According to r2SCAN+rVV10, the reaction Si-O + CH3OH → Si-OCH3 + H-O of one molecule with one Si-O bond in OSG network (SiCOH) of composition Si32C16O48H32 whose bridging units are 25% CH2 (in the reaction product, for a 1.62 Å bond chosen as representative, where the Si under attack was bound to 3 O and 1 C and the departing O to 2 Si at 143° to the bond) (remark: the glass is a bond-switching model; other bonds change too) has a Bader charge of the attacked Si of 3.14 e, a Bader charge of the leaving O of -1.43 e, a Bader charge of the molecule's O of -1.41 e and a Bader charge of the transferred H of 0.62 e.
According to r2SCAN+rVV10, the reaction Si-H + HCl → Si-Cl + H2 of one molecule with one Si-H bond in hydrogenated amorphous silicon, with 10% H (modelled as H12Si108) (at one 1.49 Å bond picked for a low transition state, with the attacked Si bonded to H at 1.49, Si at 2.34, Si at 2.36 and Si at 2.37 Å, and the leaving H to 1 Si, in the product) (remark: a learned potential made the glass) has a Bader charge of the attacked Si of 0.42 e and a Bader charge of the molecule's Cl of -0.76 e.
According to r2SCAN+rVV10, the reaction Si-O + H2S → Si-SH + H-O of one molecule with one Si-O bond in amorphous SiOCN with 11% H (modelled as Si40O40N18C10H14) (at one 1.63 Å bond picked for a low transition state, with the attacked Si bonded to 4 O, and the leaving O to 2 Si at an angle of 156° to the bond, with the molecule beside it, before it reacts) (remark: the glass is a bond-switching model) has a Bader charge of the attacked Si of 3.26 e, a Bader charge of the leaving O of -1.64 e, a Bader charge of the molecule's S of 0.06 e and a Bader charge of the transferred H of -0.01 e.
At the r2SCAN+rVV10 level, the reaction Si-O + H2 → Si-H + H-O of one molecule with one Si-O bond in ZrSiO4 with an amorphous structure (transition structure for scission of a representative 1.64 Å bond in a 120° Si–O–Si bridge, target Si bound to 4 O, departing O to 2 Si) (remark: a learned potential made the glass; other bonds change too; the highest of 2 saddles) shows a Bader charge of the attacked Si of 3.19 e, a Bader charge of the leaving O of -1.53 e, a Bader charge of the molecule's attacking H of -0.60 e and a Bader charge of the transferred H of 0.56 e.
At the r2SCAN+rVV10 level, the reaction Si-O + CH3OH → Si-OCH3 + H-O of one molecule with one Si-O bond in organosilica glass (SiCOH) with equimolar CH3 and Si (model composition Si22C22O33H66) (pre-reactive complex for attack on Si with 3 O and 1 C neighbours, at one 1.63 Å bond chosen for a low-lying transition state, the departing O joined to 2 Si at 132° to the bond) (remark: the glass is a bond-switching model) shows a Bader charge of the attacked Si of 3.15 e, a Bader charge of the leaving O of -1.63 e, a Bader charge of the molecule's O of -1.20 e and a Bader charge of the transferred H of 0.64 e.
According to r2SCAN+rVV10, the reaction Si-C + HBr → Si-Br + H-C of one molecule with one Si-C bond in a-SiC:H (42 at.% H, Si40C44H60) (typical site, 1.88 Å Si–C bond between the attacked Si (bonded to 4 C) and the leaving C (bonded to 2 H and 2 Si, at 107°, 108° and 111° to the bond), product side) (remark: the glass is a bond-switching model) has a Bader charge of the attacked Si of 2.67 e, a Bader charge of the leaving C of -0.69 e, a Bader charge of the molecule's Br of -0.68 e and a Bader charge of the transferred H of 0.00 e.
At the r2SCAN+rVV10 level, the reaction Si-H + H2 → Si-H + H2 of one molecule with one Si-H bond in a-SiCN:H with 21 at.% H (modeled as Si46N32C26H28) (at one 1.46 Å bond picked for a low product, with the attacked Si bonded to 1 H, 2 N and 1 C, and the leaving H to 1 Si, before the molecule comes) (remark: the glass is a bond-switching model) shows a Bader charge of the attacked Si of 2.92 e and a Bader charge of the leaving H of -0.67 e.
According to r2SCAN+rVV10, the reaction Si-O + H2 → Si-H + H-O of one molecule with one Si-O bond in amorphous Zn2SiO4 (at one 1.6 Å bond picked for a low transition state, with the attacked Si bonded to 4 O, and the leaving O to 1 Si and 1 Zn at an angle of 109° to the bond, with the molecule beside it, before it reacts) (remark: a learned potential made the glass) has a Bader charge of the attacked Si of 3.22 e, a Bader charge of the leaving O of -1.49 e, a Bader charge of the molecule's attacking H of -0.10 e and a Bader charge of the transferred H of 0.13 e.
At the r2SCAN+rVV10 level, the reaction Si-O + H2 → Si-H + H-O of one molecule with one Si-O bond in Hf2Si2O5N2 with an amorphous structure (at one 1.64 Å bond picked for a low transition state, with the attacked Si bonded to 3 O and 1 N, and the leaving O to 1 Si and 2 Hf at angles of 90° and 138° to the bond, before the molecule comes) (remark: a learned potential made the glass) shows a Bader charge of the attacked Si of 3.18 e and a Bader charge of the leaving O of -1.52 e.
At the r2SCAN+rVV10 level, the reaction Si-CH3 + HBr → Si-Br + CH4 of one molecule with one Si-CH3 bond in organosilicate glass (SiCOH) with one methyl group to three Si (modelled as Si30C10O55H30) (at one 1.83 Å bond picked as typical, with the attacked Si bonded to 3 O and 1 C, and the leaving C to 3 H and 1 Si at angles of 110°, 111° and 111° to the bond, at the transition state) (remark: the glass is a bond-switching model) shows a Bader charge of the attacked Si of 3.16 e, a Bader charge of the leaving C of -0.50 e, a Bader charge of the molecule's Br of -0.60 e and a Bader charge of the transferred H of 0.08 e.
According to r2SCAN+rVV10, the reaction Si-C + HCl → Si-Cl + H-C of one molecule with one Si-C bond in SiCO glass without hydrogen (carbon content 9 at.%, represented by Si42C10O64) (at one 1.89 Å bond picked as typical, with the attacked Si bonded to 3 O and 1 C, and the leaving C to 4 Si at angles of 107°, 114° and 117° to the bond, before the molecule comes) (remark: the glass is a bond-switching model) has a Bader charge of the attacked Si of 3.14 e and a Bader charge of the leaving C of -2.74 e.
At the r2SCAN+rVV10 level, the reaction Si-O + HBr → Si-Br + H-O of one molecule with one Si-O bond in MgSiO3 with an amorphous structure (one 1.64 Å Si–O bond chosen for a low transition state, attacked Si bonded to 4 O, leaving O bonded to 1 Si and 2 Mg at 116° and 134° to the bond, in the product) (remark: a learned potential made the glass; other bonds change too) shows a Bader charge of the attacked Si of 3.10 e, a Bader charge of the leaving O of -1.42 e, a Bader charge of the molecule's Br of -0.71 e and a Bader charge of the transferred H of 0.59 e.